Calculated properties

Task: estimate the PET-OMAD-S (machine-learned potential) result for Ca$_{2}$Sr$_{5}$ in #12.
Answer: lowest zone-center optical phonon frequency (negative if imaginary) 48.56 1/cm

Q: What does DFT-PBEsol give for Cu substituting for Pd (next to 2 Fe, 4 Pd and 6 Pt) in Fe2Pt5Pd5 in C2/m (1 in 15)?
A: The density of states within about 0.4 eV of the Fermi energy is 0.950 states/eV per atom, the spin polarization near E$_{F}$ is -11.26 %, the total spin magnetic moment of the cell is 26.25 μB and the largest single-site spin moment (m$_{max}$) is 3.240 μB.

Task: estimate the DFT (r2SCAN) result for N on the O site in GeOSc in #129 (sublattice concentration 1/8) (remark: doubtful).
Answer: substitutional energy 3.78 eV

Q: What does GW (G0W0 from PBE) give for the (11-20) surface of HgAsP in R3m (10.2 Å film)?
A: The calculated electronic band gap is 0.51 eV.